First-principles data

With r²SCAN+rVV10 with HSE06 band edges, we obtain for SrO(100) (Fm-3m)/GaS(0001) (P6₃/mmc) an Ev(SrO) - Ev(GaS) of 0.874 eV and an Ec(SrO) - Ec(GaS) of 3.37 eV.

Calculations on ZnSiN₂(010) (Pna2₁)/Ba₄Sb₂O(001) (I4/mmm) with r²SCAN+rVV10 with HSE06 band edges yield an Ev(ZnSiN₂) - Ev(Ba₄Sb₂O) of -2.65 eV and an Ec(ZnSiN₂) - Ec(Ba₄Sb₂O) of 1.27 eV.

With r²SCAN+rVV10 with HSE06 band edges, we obtain for AlGa₃N₄(010) (Cm) [wurtzite (11-20)]/SnSb₂Te₄(0001) (R-3m) an Ev(AlGa₃N₄) - Ev(SnSb₂Te₄) of -1.31 eV and an Ec(AlGa₃N₄) - Ec(SnSb₂Te₄) of 2.21 eV.

With r²SCAN+rVV10 with HSE06 band edges, we obtain for P63/mmc K3P(0001) on P4mm BaTiO3(100) an Ev(K₃P) - Ev(BaTiO₃) of 2.94 eV and an Ec(K₃P) - Ec(BaTiO₃) of 0.533 eV.

With r²SCAN+rVV10 with HSE06 band edges, we obtain for ScPdSb(110) (F-43m)/ZnTe(110) (F-43m) an Ev(ScPdSb) - Ev(ZnTe) of 1.63 eV and an Ec(ScPdSb) - Ec(ZnTe) of -0.00234 eV.

Calculations on CuGaSe₂(103) (I-42d)/Ag₂ZnSnS₄(103) (I-42m) with r²SCAN+rVV10 with HSE06 band edges yield an Ev(CuGaSe₂) - Ev(Ag₂ZnSnS₄) of 0.511 eV and an Ec(CuGaSe₂) - Ec(Ag₂ZnSnS₄) of 0.550 eV.

Calculations on CdS(110) (F-43m)/Si₂CN₄(100) (Aea2) with r²SCAN+rVV10 with HSE06 band edges yield an Ev(CdS) - Ev(Si₂CN₄) of 0.729 eV and an Ec(CdS) - Ec(Si₂CN₄) of -2.93 eV.

Calculations on Im-3 IrP3(100) on Pm-3m CsPbCl3(100) with r²SCAN+rVV10 with HSE06 band edges yield an Ev(IrP₃) - Ev(CsPbCl₃) of 0.132 eV and an Ec(IrP₃) - Ec(CsPbCl₃) of -0.725 eV.

With r²SCAN+rVV10 with HSE06 band edges, we obtain for MoS₂(0001) (R3m)/Si(110) (Fd-3m), lattice match 4 an Ev(MoS₂) - Ev(Si) of 0.0103 eV and an Ec(MoS₂) - Ec(Si) of 0.305 eV.

Calculations on Lu₂SiO₅(10-1) (C2/c)/InGaSb₂(001) (P-4m2) [zincblende (100)] with r²SCAN+rVV10 with HSE06 band edges yield an Ev(Lu₂SiO₅) - Ev(InGaSb₂) of -4.40 eV and an Ec(Lu₂SiO₅) - Ec(InGaSb₂) of 2.01 eV.

With r²SCAN+rVV10 with HSE06 band edges, we obtain for TlAsS₂(001) (P2₁/c)/InP(100) (F-43m) an Ev(TlAsS₂) - Ev(InP) of -0.814 eV and an Ec(TlAsS₂) - Ec(InP) of -0.0400 eV.

Calculations on BeTe(110) (F-43m)/HfGeTe₄(010) (Cmc2₁) with r²SCAN+rVV10 with HSE06 band edges yield an Ev(BeTe) - Ev(HfGeTe₄) of -0.124 eV and an Ec(BeTe) - Ec(HfGeTe₄) of 1.61 eV.

Calculations on Pb₂ZrTiO₆(100) (I4mm) [perovskite (110)]/LaScO₃(100) (Pnma) with r²SCAN+rVV10 with HSE06 band edges yield an Ev(Pb₂ZrTiO₆) - Ev(LaScO₃) of 0.668 eV.

With r²SCAN+rVV10 with HSE06 band edges, we obtain for Zn₂PN₃(100) (Cmc2₁)/ZnSiN₂(010) (Pna2₁) an Ev(Zn₂PN₃) - Ev(ZnSiN₂) of -0.157 eV and an Ec(Zn₂PN₃) - Ec(ZnSiN₂) of -0.824 eV.

Calculations on RuSe₂(100) (Pa-3)/Si(100) (Fd-3m) with r²SCAN+rVV10 with HSE06 band edges yield an Ev(RuSe₂) - Ev(Si) of -1.02 eV and an Ec(RuSe₂) - Ec(Si) of -0.914 eV.

With r²SCAN+rVV10 with HSE06 band edges, we obtain for Ba₃Nb₂O₈(01-12) (R-3m)/CuInSe₂(110) (I-42d) an Ev(Ba₃Nb₂O₈) - Ev(CuInSe₂) of -2.92 eV and an Ec(Ba₃Nb₂O₈) - Ec(CuInSe₂) of 2.53 eV.